Calculated properties

* YHf4Ru5 [No. 123]: HSE03 DOS near E_F (about ±0.2 eV) 0.191 states/eV per atom
* Ca2CuO3 [No. 71], (100) surface plane, 6.5 Å slab: GGA-PBEsol DOS near E_F (about ±0.2 eV) 0.252 states/eV per atom
* Ba2RhNi [R3m]: HISS DOS near E_F (about ±0.2 eV) 0.451 states/eV per atom, spin polarization near E_F -51.66 %, highest spin magnetic moment among all atomic sites 0.672 μ_B
* ZrIn2Al [No. 139], (100) surface plane, 4.1 Å slab: HSE (remark: doubtful) DOS near E_F (about ±0.2 eV) 0.574 states/eV per atom
* Ta5Sn [No. 65], (010) surface plane, 20.5 Å slab: r²SCAN DOS near E_F (about ±0.2 eV) 0.769 states/eV per atom
* LaIrZn [P-6m2]: GAM (remark: doubtful: it relaxed to a cell whose proportions differ from the given one's by over 8%) DOS near E_F (about ±0.2 eV) 0.556 states/eV per atom, mean magnitude of the group velocity on the Fermi surface 3.800 10⁵ m/s
* TiCo4Ge6, (100) film, about 9 Å thick (on the ordered crystal's own axes), with Ir for the outermost Co: GGA-PBEsol DOS near E_F (about ±0.2 eV) 0.650 states/eV per atom
* IrCo [No. 164], (10-11) surface plane, 4.4 Å slab: HISS DOS near E_F (about ±0.2 eV) 0.404 states/eV per atom, spin polarization near E_F 17.04 %, highest spin magnetic moment among all atomic sites 2.281 μ_B